compound	symmetry	system	functional	remark	result
tetragonal Hf₃Si₂	P4/mbm, #127	Ir(Si) defect, 1/12 substitution	r²SCAN	-	lattice constant a 7.007 Å; lattice constant c 3.686 Å; mean distance from the doped site to its 9 nearest neighbours 2.751 Å; change in volume per atom 0.898 %
BaAg2SiSTe3	Cm	Ge substituting for Si, 1 in 4	r²SCAN	-	lattice constant a 9.169 Å; lattice constant b 10.43 Å; lattice constant c 6.679 Å; mean distance from the doped site to its nearest neighbour 2.218 Å; change in volume per atom 0.548 %
tetragonal PrPd₂Si₂	I4/mmm, #139	Li(Pd) defect, with 25% lithium	PBEsol	not the ground state; doubtful: the run may have ended in a false, metastable or unconverged electronic or spin state	lattice constant a 4.117 Å; lattice constant c 10.09 Å; change in volume per atom 0.041 %
monoclinic SrNb₂V₂O₁₁	Cm, #8	-	HSE06	-	lattice constant a 9.533 Å; lattice constant b 5.537 Å; lattice constant c 9.540 Å
trigonal VSn₄S₃Se₇	P3m1, #156	Sb(Sn) defect (site 2 of 4), 1/12 substitution	rVV10	-	lattice constant a 3.815 Å; lattice constant c 29.77 Å; mean distance from the doped site to its 6 nearest neighbours 2.791 Å; change in volume per atom 0.571 %
Ti₂InN MAX phase	-	Pt(Ti) defect, 1/16 substitution	r²SCAN	-	lattice constant a 3.085 Å; lattice constant c 14.07 Å; mean distance from the doped site to its 3 nearest neighbours 2.641 Å; change in volume per atom 1.314 %
trigonal MgCuSi	P31m, #157	Ge(Si) defect (next to 6 Cu and 3 Mg), 1/9 substitution	r²SCAN	-	lattice constant a 6.282 Å; lattice constant c 4.001 Å; mean distance from the doped site to its 9 nearest neighbours 2.623 Å; change in volume per atom 0.700 %
trigonal InAl₄BAs₆	P3m1, #156	Ge(As) defect (site 4 of 6), 1/24 substitution	r²SCAN	-	lattice constant a 3.966 Å; lattice constant c 19.64 Å; mean distance from the doped site to its 4 nearest neighbours 2.438 Å; change in volume per atom -0.125 %
orthorhombic Mo₂Ir₃B₅	Imm2, #44	-	r²SCAN	-	lattice constant a 2.884 Å; lattice constant b 15.64 Å; lattice constant c 4.702 Å
tetragonal SrB₂C₂	I4/mcm, #140	-	r²SCAN	-	lattice constant a 5.395 Å; lattice constant c 8.141 Å
tetragonal GaAl₂AsSb₂	I4̄m2, #119	Si(Ga) defect, 1/5 substitution	r²SCAN	-	lattice constant a 4.243 Å; lattice constant c 17.97 Å; mean distance from the doped site to its 4 nearest neighbours 2.617 Å; change in volume per atom 0.058 %
HfNbO4	P-421m	-	r²SCAN	-	lattice constant a 4.822 Å; lattice constant c 6.315 Å
hexagonal ordered In₀.₅Ga₀.₅Se	P6̄m2, #187	-	r2SCAN+D3(BJ)	-	lattice constant a 3.883 Å; lattice constant c 33.01 Å
monoclinic ordered Hg₀.₃₇₅Zn₀.₆₂₅S₀.₅Te₀.₅	Pm, #6	Cl(Te) defect (site 4 of 4), 1/8 substitution	r²SCAN	-	lattice constant a 7.303 Å; lattice constant b 4.178 Å; lattice constant c 14.12 Å; mean distance from the doped site to its 4 nearest neighbours 2.843 Å; change in volume per atom 1.038 %
rhombohedral IrAlF₆	R3̄, #148	-	HSE06	-	lattice constant a 4.991 Å; lattice constant c 13.13 Å; density 5.859 g/cm³; mean distance to the nearest neighbour 1.832 Å; shortest distance between two atoms 1.807 Å
Ti2Pt2NiCuAl2	P-4m2	Ga substituting for Cu, 1 in 4	r²SCAN	-	lattice constant a 4.324 Å; lattice constant c 6.084 Å; mean distance from the doped site to its 8 nearest neighbours 2.698 Å; change in volume per atom 0.855 %
Zr6CuBi2	P31m	Sb substituting for Bi, 1 in 6	r²SCAN	-	lattice constant a 7.806 Å; lattice constant c 3.803 Å; mean distance from the doped site to its 9 nearest neighbours 3.021 Å; change in volume per atom -0.621 %
hexagonal HfZr₂	P6̄2m, #189	-	r²SCAN	-	lattice constant a 5.594 Å; lattice constant c 5.117 Å
rhombohedral FrPtF₆	R3̄m, #166	Ag(Pt) defect, 1/4 substitution	PBEsol	-	lattice constant a 5.745 Å; lattice constant c 15.85 Å; mean distance from the doped site to its 6 nearest neighbours 1.897 Å; change in volume per atom 0.177 %
beta-plumbic oxide	P4₂/mnm, #136	Mg(Pb) defect, with 12.5% magnesium	r²SCAN	-	lattice constant a 4.965 Å; lattice constant c 3.373 Å; mean distance from the doped site to its 6 nearest neighbours 2.100 Å; change in volume per atom -1.736 %
monoclinic Ca₃Mg₂Al₇	C2/m, #12	-	PBEsol	-	lattice constant a 9.807 Å; lattice constant b 5.660 Å; lattice constant c 9.685 Å
monoclinic TaTe₂Br₂	C2/m, #12	-	r2SCAN+D3(BJ)	-	lattice constant a 6.765 Å; lattice constant b 12.30 Å; lattice constant c 7.473 Å
Mo4Se5Te3	P1	P substituting for Te (site 1 of 3), 1 in 6	r2SCAN+D3(BJ)	-	lattice constant a 3.376 Å; lattice constant b 5.852 Å; lattice constant c 13.59 Å; mean distance from the doped site to its 3 nearest neighbours 2.407 Å; change in volume per atom -2.655 %
rhombohedral ZrCoSiGe	R3m, #160	As(Si) defect, with 12.5% arsenic	r²SCAN	-	lattice constant a 3.839 Å; lattice constant c 14.26 Å; mean distance from the doped site to its 3 nearest neighbours 2.339 Å; change in volume per atom 0.713 %